First-principles data

| Formula | Space group | Case | Functional | Remark | Result |
|---|---|---|---|---|---|
| ruthenium monosilicide | #221 | Cr impurity, rich limits set by the pure elements or spontaneous vacancies, ignoring other compounds | PBEsol on r²SCAN geometries | the same calculation in r2SCAN missed its lab check | equilibrium activation energy Q for diffusion via Si vacancies in the Ru-rich limit, measured from its lowest-energy site 3.99 eV; equilibrium activation energy Q for diffusion via Si vacancies in the Si-rich limit, measured from its lowest-energy site 6.76 eV |
| molybdenum disilicide | #139 | Ca impurity, rich limits set by the pure elements or spontaneous vacancies, ignoring other compounds | DFT (r2SCAN) | this method missed its lab check; may not be converged with the cell's size; this route is in doubt | equilibrium activation energy Q for diffusion via Si vacancies in the Mo-rich limit, measured from its lowest-energy site 1.95 eV; equilibrium activation energy Q for diffusion via Si vacancies in the Si-rich limit, measured from its lowest-energy site 2.85 eV |